Computed values

We ran DFT (r2SCAN) on SrAuSi (P2_13, no. 198) and found that its reflectivity for light of wavelength 450 nm is 42 %, its reflectivity for light of wavelength 550 nm is 43 %, its reflectivity for light of wavelength 633 nm is 46 % and its reflectivity for light of wavelength 650 nm is 47 %.
We ran DFT (r2SCAN) on NaNb6O15F (Amm2, no. 38) and found that its formation energy is -2.85 eV/atom.
We ran DFT (r2SCAN) on MgAg2Au (I-4m2, no. 119) and found that its D(E_F) with spin-orbit interaction is 0.27 per eV per atom.
When Mn2FeSi (Pmmm, no. 47) is calculated with DFT (r2SCAN), the largest spin magnetic moment in an atom-centered sphere is 3.09 μ_B.
When C14H11ErN2O11 (P-1, no. 2) is calculated with hybrid DFT (HSE06) (remark: 4f levels left out), the calculated band-gap energy is 3.83 eV.
When HfZrCu6 (R-3) is calculated with DFT (r2SCAN), the smallest copper–copper separation d_min is 2.42 Å, the nearest-neighbour Hf–Cu distance is 2.69 Å and the nearest-neighbour Zr–Cu distance is 2.70 Å.
When SrHoIO6 (P-31c, no. 163) is calculated with DFT (r2SCAN), the energy separation ΔE to the next valence band is 0.00 eV.
We ran DFT (r2SCAN) on BaP6N12H4 (Fmm2) and found that its effective mass of holes in the b direction is 3.4 m0, its hole effective mass along the c axis is 3.8 m0 and its effective mass of holes in the a direction is 7.7 m0.
When GaSCl (Pmn21) is calculated with r2SCAN+rVV10, the mean Ga Bader volume is 12.0 Å^3, the mean S Bader volume is 27.1 Å^3 and the mean Cl Bader volume is 31.2 Å^3.
When ThCoGe (Cmcm, no. 63) is calculated with DFT (r2SCAN), the ε_2^inter(0.5 eV) is 50, the ε_2^inter(0.75 eV) is 48, the ε_2^inter(1 eV) is 47, the ε_2^inter(1.25 eV) is 32, the ε_2^inter(1.5 eV) is 21 and the ε_2^inter(2 eV) is 13.
We ran DFT (r2SCAN) on La4MgGa (Pm, no. 6) and found that its per-atom electron population of the occupied La(5d) states is 2.5, its occupied La 5d band centre relative to E_F is -1.21 eV, its per-atom electron population of the occupied La(4f) states is 0.1, its occupied La 4f band centre relative to E_F is -0.75 eV, its per-atom electron population of the occupied Ga(4s) states is 1.2 and its occupied Ga 4s band centre relative to E_F is -5.84 eV.
We ran DFT (r2SCAN) on Sr2PtGa2 (C2/m, no. 12) and found that its D(E_F) with spin-orbit interaction is 0.65 per eV per atom.
We ran DFT (r2SCAN) on La3Au9In2 (Immm, no. 71) and found that its electric field gradient V_zz at In is -6.12 ×10²¹ V/m², its η_Q(In) is 0.21, its size of the In NMR quadrupolar coupling C_Q is 114 MHz and its highest In NQR frequency is 19.0 MHz.
When C2H12FeN10O6 (P-1) is calculated with r2SCAN+rVV10, the single-crystal elastic constant C11 is 60.1 GPa, the single-crystal elastic constant C12 is 25.9 GPa, the single-crystal elastic constant C13 is 31.0 GPa, the single-crystal elastic constant C22 is 26.9 GPa, the single-crystal elastic constant C23 is 22.8 GPa and the single-crystal elastic constant C33 is 104 GPa.
We ran r2SCAN+U on Cs2PuTa3O12 (R-3m, no. 166) and found that its distance to the convex hull is 36 meV per atom and its mass density is 6.99 g/cm^3.
We ran DFT (r2SCAN) on Ti3Ni2Pd2As4 (Pm, no. 6) and found that its mean atoms-in-molecules (AIM) charge on Ti is 1.46 e, its mean atoms-in-molecules (AIM) charge on Ni is -0.11 e, its mean atoms-in-molecules (AIM) charge on Pd is -0.44 e and its mean atoms-in-molecules (AIM) charge on As is -0.81 e.
When KCr(CO3)(PO4) (P21) is calculated with r2SCAN+U, the DOS effective mass m_d* of the conduction band is 12 m0, the conduction band effective density of states N_c at room temperature is 1e+21 per cm³, the splitting between the lowest CB and the next like-spin CB is 0.00 eV, the separation between the spin-up and spin-down conduction band minima is 1.74 eV, the hole effective mass is 2.8 m0 and the hole density-of-states effective mass is 2.3 m0.
We ran r2SCAN+U+rVV10 on NaHgMnCl5 (C2/c) and found that its distance to the convex hull is 80 meV per atom, its mass density is 3.66 g/cm^3 and its heat of formation with spin-orbit effects included is -1.341 eV/atom.
When ScHfRuRh (F-43m, no. 216) is calculated with DFT (r2SCAN), the elastic shear modulus is 83.8 GPa, the tensile modulus is 217 GPa, the Poisson's ratio is 0.30, the mass density is 10.6 g/cm^3, the B is 179 GPa and the universal anisotropy index (5G_V/G_R + K_V/K_R − 6) is 0.17.
When VMoRh6 (P-6m2, no. 187) is calculated with DFT (r2SCAN), the vanadium 3d density of states at the Fermi energy per eV per vanadium atom is 0.48, the molybdenum 4d density of states at the Fermi energy per eV per molybdenum atom is 0.43 and the rhodium 4d density of states at the Fermi energy per eV per rhodium atom is 0.61.
When ZrTiGe (P4/nmm, no. 129) is calculated with DFT (r2SCAN) (remark: metallic, and in good metals electrons carry most of the heat), the electronic thermal conductivity κ_e at room temperature estimated using the Wiedemann-Franz law is 20 W/(m·K), the Pugh's ductility index (B/G) is 1.71, the v_l is 6.08 km s⁻¹, the transverse sound velocity is 3.49 km s⁻¹, the average sound speed v_avg is 3.88 km s⁻¹, the Debye characteristic temperature is 439 K and the minimum lattice contribution to the thermal conductivity is 1.0 W/(m·K).
When Cr5RhIr6 (Immm, no. 71) is calculated with DFT (r2SCAN), the D(E_F) with spin-orbit interaction is 0.84 per eV per atom and the cohesive energy with SOC is 5.33 eV/atom.
We ran DFT (r2SCAN) on Ba2Pt3AuSi4 (P-4m2, no. 115) and found that its unscreened plasma energy of the conduction electrons is 4.35 eV, its smallest principal Drude plasma energy ħω_p is 2.57 eV, its lowest plasmon frequency is 12.59 eV, its −ε′/ε″ (633 nm) is 0.44, its solar absorptance of an opaque sample is 38 % and its fraction of daylight transmitted by a 10-nm-thick film is 35 %.
We ran DFT (r2SCAN) on Mg2Pd5P (Pbam, no. 55) and found that its mean Mg Bader volume is 5.2 Å^3, its mean Pd Bader volume is 18.5 Å^3 and its mean P Bader volume is 14.3 Å^3.
We ran r2SCAN + spin-orbit coupling on Fr2Sn(NH2)6 (P-3, no. 147) and found that its valence-band spin splitting Δ_v is 0.00 meV, its valence-band spin-splitting strength α_v is 0.00 eV Å, its conduction-band spin splitting Δ_c is 0.00 meV and its linear spin-splitting coefficient of the conduction band is 0.00 eV Å.
We ran DFT (r2SCAN) on MoO3 (R3c, no. 161) and found that its electron band mass is 1.60 m0.
We ran DFT (r2SCAN) on Sr2Mg3InSn4 (P-4m2, no. 115) and found that its D(E_F) with spin-orbit interaction is 0.18 per eV per atom.
We ran DFT (r2SCAN) on Mg2(O2)F5 (Cmmm, no. 65) and found that its single-crystal elastic constant C44 is 23.8 GPa, its single-crystal elastic constant C55 is 33.5 GPa and its single-crystal elastic constant C66 is 8.3 GPa.
We ran r2SCAN shifted to the HSE06 gap + spin-orbit coupling on K4U5O15(TeO3)2 (P-1, no. 2) and found that its long-wavelength refractive index is 1.88, its optical dielectric constant is 3.55, its index of refraction n for 589 nm light is 1.93, its long-wavelength birefringence is 0.077, its birefringence (λ = 589 nm) is 0.071 and its Abbe no. is 24.
We ran r2SCAN+rVV10 on La2PSe (Pmmn, no. 59) and found that its σ_abs/V for a small spherical nanoparticle in water at λ = 400–700 nm is 8.5 μm²/μm³ and its σ_abs/V for a small spherical nanoparticle in water at λ = 700–1350 nm is 24 μm²/μm³.
When TlBa2O3Br (P4/nmm) is calculated with r2SCAN + spin-orbit coupling, the SOC-corrected r2SCAN band gap is 0.39 eV.
We ran DFT (r2SCAN) on Sc2InC (R-3m) and found that its ħω_p is 3.74 eV, its Fermi-surface rms average of v_F is 6.28 ×10⁵ m/s, its λ × ρ_0 is 25.8 ×10⁻¹⁶ Ω m², its ħω_p,min is 1.12 eV, its plasma frequency along the direction where it is highest is 4.51 eV and its electrical resistivity times electron mean free path (ρ·λ) for transport along the best axis is 18.0 ×10⁻¹⁶ Ω m².